Calculated properties

* BiFe<sub>2</sub>NaO<sub>6</sub> [R3, no. 146]: SevenNet-0 (machine-learned potential) (remark: doubtful: it relaxed to a cell whose proportions differ from the given one's by over 8%) polycrystalline shear modulus in the Voigt-Reuss-Hill approximation 42.82 GPa, E<sub>VRH</sub> 113.8 GPa, stiffness matrix element C11 192.3 GPa, stiffness matrix element C12 105.9 GPa, stiffness matrix element C13 68.59 GPa, stiffness matrix element C33 147.7 GPa
* HgZn2SeTe2 [P3m1]: GGA-PBEsol polycrystalline shear modulus in the Voigt-Reuss-Hill approximation 19.29 GPa, E<sub>VRH</sub> 51.17 GPa, stiffness matrix element C11 75.66 GPa, stiffness matrix element C12 34.36 GPa, stiffness matrix element C13 32.81 GPa, stiffness matrix element C33 92.70 GPa
* AlInCuLiTe<sub>2</sub>S<sub>2</sub> [P1, no. 1]: PET-OMAD-S+D3(BJ) (machine-learned potential) polycrystalline shear modulus in the Voigt-Reuss-Hill approximation 19.26 GPa, E<sub>VRH</sub> 51.04 GPa, max. Γ phonon freq. (computed cell) 461.3 cm^-1, excess enthalpy over a mechanical mixture of I-4 LiCuInAlTe<sub>4</sub> and I-4 LiCuInAlS<sub>4</sub> 14.66 meV/atom, Poisson's ratio (Voigt–Reuss–Hill average) 0.325, speed of sound (longitudinal, polycrystalline) 3.948 km/s
* HgP<sub>2</sub> [P6<sub>3</sub>/mmc, no. 194]: r2SCAN+D3(BJ) polycrystalline shear modulus in the Voigt-Reuss-Hill approximation 18.80 GPa, E<sub>VRH</sub> 47.40 GPa, stiffness matrix element C11 121.6 GPa, stiffness matrix element C12 23.57 GPa, stiffness matrix element C13 9.05 GPa